Calculated properties

PBEsol run on Ta5Mo3 in Cmmm finished: density of electronic states g(E) within roughly 0.2 eV on either side of the Fermi level = 0.846 states/eV per atom, GH = 76.42 GPa, VRH-averaged elastic modulus E = 206.6 GPa, ν (Hill average) = 0.351, speed of sound (longitudinal, polycrystalline) = 4.739 km s⁻¹, transverse acoustic velocity vT in polycrystalline form = 2.268 km s⁻¹
HSE06 run on Hf2Nb2Al3 in P6/mmm, on the lattice of Hf2Zr2Al3 finished: density of electronic states g(E) within roughly 0.2 eV on either side of the Fermi level = 0.513 states/eV per atom
r2SCAN run on BaInN in P4/nmm finished: density of electronic states g(E) within roughly 0.2 eV on either side of the Fermi level = 0.249 states/eV per atom
HSE06 run on IrRh5Ni3 in P31m finished: density of electronic states g(E) within roughly 0.2 eV on either side of the Fermi level = 0.462 states/eV per atom, near-EF spin polarization = 28.15 %, maximum local spin moment = 1.322 μB
r2SCAN run on SrPtPdGa2 in I-4m2 finished: density of electronic states g(E) within roughly 0.2 eV on either side of the Fermi level = 0.517 states/eV per atom, intraband plasma frequency ωp (isotropic average) = 5.343 eV, unscreened plasma energy in the basal plane = 5.578 eV, ħω_p,c = 4.839 eV, ρ0λ averaged over transport directions = 11.87 10⁻¹⁶ Ω m², ρλ perpendicular to the c-axis = 10.30 10⁻¹⁶ Ω m²
PBEsol+SOC run on ordered Hf0.5Ti1.5Ga in P-3m1 finished: density of electronic states g(E) within roughly 0.2 eV on either side of the Fermi level = 1.071 states/eV per atom
MGGAC run on Sc3Sb2Se in Immm, -3.6% uniaxial strain along [100] finished: density of electronic states g(E) within roughly 0.2 eV on either side of the Fermi level = 0.345 states/eV per atom
r2SCAN run on Y3PdIn2 in P-3m1 finished: density of electronic states g(E) within roughly 0.2 eV on either side of the Fermi level = 0.634 states/eV per atom
LDA run on CaYIrRh3 in R3m, +3.6% shear strain between [0001] and [1-100] finished: density of electronic states g(E) within roughly 0.2 eV on either side of the Fermi level = 0.851 states/eV per atom
TM run on NbWMo4 in Cmmm finished: density of electronic states g(E) within roughly 0.2 eV on either side of the Fermi level = 0.498 states/eV per atom
r2SCAN run on Ru in Pm-3n finished: density of electronic states g(E) within roughly 0.2 eV on either side of the Fermi level = 1.285 states/eV per atom
HSE06 run on Ta4Cr3 in P6/mmm, +3.6% uniaxial strain along [0001] finished: density of electronic states g(E) within roughly 0.2 eV on either side of the Fermi level = 0.610 states/eV per atom, strain energy = 18.52 meV/atom, uniaxial normal stress (compression negative) = 10.64 GPa
vdW-DF3-opt1 run on Ag5SnSb in P4/mmm finished: density of electronic states g(E) within roughly 0.2 eV on either side of the Fermi level = 0.290 states/eV per atom
r2SCAN run on Zr2PtAu in P4/mmm finished: density of electronic states g(E) within roughly 0.2 eV on either side of the Fermi level = 1.038 states/eV per atom, average electron speed at the Fermi level = 5.060 10⁵ m/s, elastic modulus C11 = 174.9 GPa, elastic modulus C12 = 104.6 GPa, elastic modulus C13 = 162.3 GPa, elastic modulus C33 = 216.4 GPa
r2SCAN run on CsCl-type CoSi in Pm-3m finished: density of electronic states g(E) within roughly 0.2 eV on either side of the Fermi level = 0.498 states/eV per atom, average electron speed at the Fermi level = 2.776 10⁵ m/s, near-EF spin polarization = -65.43 %, maximum local spin moment = 0.964 μB
HSE06 run on Y2RhNi in P4/mmm (remark: doubtful) finished: density of electronic states g(E) within roughly 0.2 eV on either side of the Fermi level = 0.394 states/eV per atom
r2SCAN run on Fe3Pb in P63/mmc finished: density of electronic states g(E) within roughly 0.2 eV on either side of the Fermi level = 0.565 states/eV per atom, near-EF spin polarization = -41.69 %, maximum local spin moment = 2.876 μB
PBEsol run on In2O in P63mc, on the lattice of Sc2O finished: density of electronic states g(E) within roughly 0.2 eV on either side of the Fermi level = 0.309 states/eV per atom
PBEsol run on Ti2O in P42/mnm, on the lattice of Zr2O finished: density of electronic states g(E) within roughly 0.2 eV on either side of the Fermi level = 0.923 states/eV per atom, intraband plasma frequency ωp (isotropic average) = 3.074 eV, unscreened plasma energy in the basal plane = 3.035 eV, ħω_p,c = 3.149 eV, ρ0λ averaged over transport directions = 14.06 10⁻¹⁶ Ω m², ρλ perpendicular to the c-axis = 14.38 10⁻¹⁶ Ω m²
r2SCAN+SOC run on LaPt2Al2 in I4/mmm finished: density of electronic states g(E) within roughly 0.2 eV on either side of the Fermi level = 0.617 states/eV per atom
AM05+SOC run on MgNiO2 in I41/amd, +2% biaxial strain in the (001) plane (remark: not the ground state) finished: density of electronic states g(E) within roughly 0.2 eV on either side of the Fermi level = 0.472 states/eV per atom, maximum local spin moment = 1.256 μB, maximum absolute local orbital moment = 0.136 μB
HSEsol run on InCu2Bi in Pmmn finished: density of electronic states g(E) within roughly 0.2 eV on either side of the Fermi level = 0.312 states/eV per atom
HSE12s+SOC run on Ti5MoSi2 in P-4m2 finished: density of electronic states g(E) within roughly 0.2 eV on either side of the Fermi level = 1.106 states/eV per atom
r2SCAN run on Zr2S in P-3m1 finished: density of electronic states g(E) within roughly 0.2 eV on either side of the Fermi level = 0.350 states/eV per atom, average electron speed at the Fermi level = 3.906 10⁵ m/s, GH = 53.21 GPa, VRH-averaged elastic modulus E = 140.1 GPa, elastic modulus C11 = 192.8 GPa, elastic modulus C12 = 79.19 GPa
SCAN run on CoCu2In in P4/mmm, on the lattice of PdCu2In finished: density of electronic states g(E) within roughly 0.2 eV on either side of the Fermi level = 0.323 states/eV per atom, average electron speed at the Fermi level = 8.023 10⁵ m/s, near-EF spin polarization = -7.71 %, maximum local spin moment = 1.878 μB
rVV10 run on ReTe2 in P63/mmc finished: density of electronic states g(E) within roughly 0.2 eV on either side of the Fermi level = 0.870 states/eV per atom, elastic modulus C11 = 72.88 GPa, elastic modulus C12 = 72.89 GPa, elastic modulus C13 = 13.21 GPa, elastic modulus C33 = 48.17 GPa, elastic modulus C44 = 14.57 GPa
HSEsol run on CoCuPt8 in Cmmm finished: density of electronic states g(E) within roughly 0.2 eV on either side of the Fermi level = 0.526 states/eV per atom, near-EF spin polarization = -31.65 %, maximum local spin moment = 2.431 μB
r2SCAN-L run on Nb2PtNi in P4/mmm finished: density of electronic states g(E) within roughly 0.2 eV on either side of the Fermi level = 0.787 states/eV per atom
WC run on Sc3As2S in P-3m1 finished: density of electronic states g(E) within roughly 0.2 eV on either side of the Fermi level = 0.314 states/eV per atom
PBEsol run on NbRh in P4/mmm, +1.6% biaxial strain in the (100) plane, other dimensions held finished: density of electronic states g(E) within roughly 0.2 eV on either side of the Fermi level = 0.848 states/eV per atom, average electron speed at the Fermi level = 5.949 10⁵ m/s, strain energy = 13.41 meV/atom, average in-plane stress (σxx + σyy)/2 (tensile > 0) = 8.497 GPa
LDA run on PdSiGe in Pmn21 finished: density of electronic states g(E) within roughly 0.2 eV on either side of the Fermi level = 0.342 states/eV per atom
rVV10 run on Ti2BC in Amm2 finished: density of electronic states g(E) within roughly 0.2 eV on either side of the Fermi level = 0.385 states/eV per atom, average electron speed at the Fermi level = 4.102 10⁵ m/s